Calculated properties

TiO2 (α-PbO2 prototype, 16 f.u.) with 1 La-for-Ti and 1 P-for-Ti substitutions, fully optimized lattice, most stable atomic arrangement found by r2SCAN+rVV10 (remark: this method missed its lab check; the rutile cell is partly reconstructed; the rutile cell can't hold a distortion that may lower it; the α-PbO2-type cell is partly reconstructed; these methods wrongly put other TiO2 phases below rutile; the α-PbO2-type cell's phonons weren't tested) => total energy with respect to the rutile phase -65.5 meV per formula unit
α-PbO2-type TiO2 with 4 Sb for Ti and 1 Ti vacancy in 12 formula units, fully optimized lattice, most stable atomic arrangement found by r2SCAN+rVV10 (remark: this method missed its lab check; the rutile cell can't hold a distortion that may lower it; these methods wrongly put other TiO2 phases below rutile; the α-PbO2-type cell's phonons weren't tested) => total energy with respect to the rutile phase -28.1 meV per formula unit
α-PbO2-type TiO2 with 1 In for Ti and 1 Ta for Ti in 16 formula units, lowest arrangement found, stress-free by r2SCAN+rVV10 (remark: this method missed its lab check; the rutile cell can't hold a distortion that may lower it; these methods wrongly put other TiO2 phases below rutile; the α-PbO2-type cell's phonons weren't tested) => total energy with respect to the rutile phase -35.5 meV per formula unit